Simulation summary

monoclinic CeTl₃Sb₂Te₆ (space group No. 12) | r2SCAN+rVV10 | absolute local spin moment on Ce including SOC 1.04 μ_B
Cr4CoIr3 (space group I4/mmm) | DFT (r2SCAN) | absolute local spin moment on Co including SOC 1.01 μ_B
monoclinic SnPaBr₆ (space group No. 12) | r2SCAN+rVV10 | absolute local spin moment on Pa including SOC 0.90 μ_B
tetragonal Au₃AgHf₂ (space group No. 99) | DFT (r2SCAN) | absolute local spin moment on Hf including SOC 0.14 μ_B
AuIn2PuO8 (space group C2/m) | DFT (r2SCAN) | absolute local spin moment on Pu including SOC 0.94 μ_B
monoclinic Np₂Fr₂O₇ (space group No. 12) | DFT (r2SCAN) | absolute local spin moment on Np including SOC 0.79 μ_B
triclinic UPaCoS₄ (space group No. 2) | DFT (r2SCAN) | absolute local spin moment on Co including SOC 1.65 μ_B | absolute local spin moment on Pa including SOC 0.46 μ_B | absolute local spin moment on U including SOC 2.23 μ_B
IrO(PO4) (space group C2/c) | DFT (r2SCAN) | absolute local spin moment on Ir including SOC 0.36 μ_B | total spin moment (SOC included) 0.95 μB per formula unit
orthorhombic Cu₄TlF₇ (space group No. 71) | r2SCAN+U | absolute local spin moment on Cu including SOC 0.41 μ_B | total spin moment (SOC included) 1.99 μB per formula unit
manganotantalite (Ta₂MnO₆) | r2SCAN+U | absolute local spin moment on Mn including SOC 4.23 μ_B
FrU(PO4)2 (space group P-3m1) | r2SCAN+U | absolute local spin moment on U including SOC 0.82 μ_B | total spin moment (SOC included) 0.93 μB per formula unit
monoclinic AmAg₃F₇ (space group No. 8) | DFT (r2SCAN) | absolute local spin moment on Am including SOC 4.43 μ_B | total spin moment (SOC included) 4.84 μB per formula unit
monoclinic VBiSbO₆ (space group No. 15) | r2SCAN+U | absolute local spin moment on V including SOC 0.81 μ_B | total spin moment (SOC included) 1.00 μB per formula unit
tetragonal PtCo₅ (space group No. 123) | DFT (r2SCAN) | absolute local spin moment on Pt including SOC 0.31 μ_B | total spin moment (SOC included) 9.75 μB per formula unit
TlAuUS3 (space group Cmcm) | r2SCAN+rVV10 | absolute local spin moment on U including SOC 1.77 μ_B
triclinic CmBr₄ (space group No. 2) | r2SCAN+rVV10 | magnitude of the Cm spin magnetic moment with spin-orbit coupling 6.57 μ_B
rhombohedral SnIn₂MnO₆ (space group No. 148) | r2SCAN+U | absolute local spin moment on Mn including SOC 4.29 μ_B
orthorhombic IrCoGe (space group No. 62) | DFT (r2SCAN) | absolute local spin moment on Co including SOC 1.61 μ_B | total spin moment (SOC included) 1.54 μB per formula unit
hexagonal OsRbO₃ (space group No. 194) | DFT (r2SCAN) | absolute local spin moment on Os including SOC 0.91 μ_B
orthorhombic U₂Tl₂S₅ (space group No. 64) | r2SCAN+rVV10 | absolute local spin moment on U including SOC 1.71 μ_B
cubic Ga₃U (space group No. 221) | DFT (r2SCAN) | absolute local spin moment on U including SOC 2.09 μ_B
triclinic PbAgF₆ (space group No. 2) | DFT (r2SCAN) | absolute local spin moment on Ag including SOC 0.59 μ_B
orthorhombic IrCo₂W (space group No. 63) | DFT (r2SCAN) | absolute local spin moment on Co including SOC 1.25 μ_B
monoclinic Rh₆Ni₂W (space group No. 12) | DFT (r2SCAN) | absolute local spin moment on Ni including SOC 0.40 μ_B | total spin moment (SOC included) 1.31 μB per formula unit